Calculated properties

| compound | symmetry | system | method | remark | e²Qq/h of ¹¹⁵In [MHz] | η | spin-up minus spin-down electron count in the atom's Voronoi cell [electrons] | site-projected net spin of s character (PAW sphere) [electrons] | atomic d spin population ρd (PAW sphere) [electrons] |
|---|---|---|---|---|---|---|---|---|---|
| bixbyite In2O3 | Ia-3 | zirconium substitutional on indium adjacent to a fluorine interstitial defect, charge +1, spin 1/2, on the In site with 6 O at a mean 2.19 Å, about C1 symmetry, nucleus: In with 6 O at 2.11 to 2.22 Å, 4.67 Å from the atom with the most spin | HSE06 | a lower, rearranged state exists | -105 | 0.87 | 0.000 | -0.001 | 0.001 |